DFT results

r2SCAN+rVV10 gives a surface Al atom (bonded to 3 O, and to Cl of the adsorbate; 0.4 Å above the adsorbate-free surface's top heavy atom; one of 3 alike) beside intact adsorbed GaCl3 on bare α-Al2O3(0001) (coverage 0.73 per nm²) a min. Al-O bond distance of 1.70 Å, a max. Al-O bond distance of 1.80 Å and a bond length between surface Al and adsorbate Cl of 2.27 Å.